First-principles data

Compound	Case	Theory	Remark	Transition level above valence band of β-Ga2O3 (+2/+1) [eV]
near-interfacial V_O center in the Al2O3 (amorphous)/β-Ga2O3(-201) stack	0.7 Å from interface 2 in a-Al2O3, coordinated by 2 Al and 2 Ga	r2SCAN	one site in one model; a metastable level in HSE06; a lower structure may be missing; the same calculation in HSE06 missed its lab check	2.92